Simulation summary

With r²SCAN+SOC, we obtain for ordered Zr₀.₅Ti₀.₅N in R3̄m a density of states within about 0.2 eV of the Fermi level of 0.391 states/eV per atom and a mean Fermi velocity of 6.805 10⁵ m/s. With MACE-MPA-0 (machine-learned potential), we obtain for BaScCu2Si2 in P-3m1 a shear modulus (Hill average) of 41.95 GPa, a Young's modulus (Hill average) of 103.4 GPa, an elastic constant C11 of 145.2 GPa, an elastic constant C12 of 36.38 GPa, an elastic constant C13 of 32.77 GPa and an elastic constant C33 of 96.59 GPa. With rigid-ion Morse (force field), we obtain for SrMgTi₂SnO₈ in Cm (remark: without LO-TO splitting) a highest zone-center phonon frequency of 802 cm-1. Calculations on Mn₂RhGe in P4/mmm with PET-OMat-S (machine-learned potential) yield a bulk modulus of 117 GPa. With r2SCAN, we obtain for rock-salt CdO (+0.8% isotropic strain within the (001) plane) an energy relative to the unstrained cell of 1.088 meV/atom, a mean in-plane stress, positive in tension of 1.640 GPa and a density of states within about 0.2 eV of the Fermi level of 0.053 states/eV per atom. Calculations on Mg₃SnSe₄ in P4/mmm with r2SCAN yield a density of 4.674 g/cm³, a mean distance to the nearest neighbour of 2.725 Å, a lattice constant a of 4.013 Å, a lattice constant c of 11.20 Å and a mean distance from the Se site to its 6 nearest neighbours of 2.825 Å. Calculations on AgAlSnS₄ in I4̄ (+0.8% isotropic strain within the (001) plane) with B1WC yield a calculated band gap of 2.6 eV. Calculations on MoMn₃Ge₂C₂ in P3m1 with SevenNet-l3i5 (machine-learned potential) yield a volume of 12 Å³/atom.